Calculated properties

AuCu2Zn(100) slab (I-4m2), 5.6 Å thick film
functional: HSEsol
remark: doubtful: it includes the strain energy of another functional's geometry
γ_surf: 1.42 J m⁻²

VFe2Pt2(100) slab (C2/m), 8.9 Å thick film
functional: SevenNet-l3i5 (machine-learned potential)
γ_surf: 2.05 J m⁻²

ordered AlP0.25As0.25Sb0.5(11-20) slab (P3m1), 6.2 Å thick film
functional: r2SCAN+SOC
remark: doubtful: it includes the strain energy of another functional's geometry
γ_surf: 0.64 J m⁻²

LiCaGaN2(010) slab (P2_1/c), 3.4 Å thick film
functional: PBEsol+D3
remark: doubtful: it includes the strain energy of another functional's geometry
γ_surf: 1.66 J m⁻²

TaNb4CN4(110) slab (I4mm), 8.8 Å thick film
functional: HSE
remark: doubtful: it includes the strain energy of another functional's geometry
γ_surf: 1.40 J m⁻²

IrCo3Ni (R3m), (11-20) surface, 5.1 Å film
functional: MACE-MPA-0 (machine-learned potential)
γ_surf: 2.40 J m⁻²

ordered Rb0.5K0.5AgTe(11-20) slab (P-3m1), 7.1 Å thick film
functional: r²SCAN
γ_surf: 0.35 J m⁻²

Nb6WRh(100) slab (I4/mmm), 11.4 Å thick film
functional: GGA-PBEsol
γ_surf: 2.61 J m⁻²

BaYPd2Ga2(11-20) slab (P-3m1), 9.0 Å thick film
functional: PET-MAD-S 1.6 (machine-learned potential)
γ_surf: 0.99 J m⁻²

KZrF5(001) slab (Immm), 13.7 Å thick film
functional: DFT-LDA
remark: doubtful: it includes the strain energy of another functional's geometry
γ_surf: 0.24 J m⁻²

Mg6PtAg2(10-10) slab (P-3m1), 12.2 Å thick film
functional: PET-OMat-S (machine-learned potential)
γ_surf: 0.80 J m⁻²

RbLaSe2(11-20) slab (R-3m), 17.6 Å thick film
functional: HSEsol
remark: doubtful: it includes the strain energy of another functional's geometry
γ_surf: 0.59 J m⁻²

PdNiCu2(11-20) slab (R-3m), 5.2 Å thick film
functional: r²SCAN
remark: doubtful: it includes the strain energy of another functional's geometry
γ_surf: 1.82 J m⁻²

ZrPdSb (Pnma), (001) surface, 11.9 Å film
functional: GGA-PBEsol
γ_surf: 1.65 J m⁻²

Ti3Mo2Al(110) slab (P4/mmm), 9.1 Å thick film
functional: GGA-PBEsol
γ_surf: 2.30 J m⁻²

Pd2Sn(10-10) slab (P-62m), 19.2 Å thick film
functional: BEEF-vdW
remark: doubtful: it includes the strain energy of another functional's geometry
γ_surf: 1.16 J m⁻²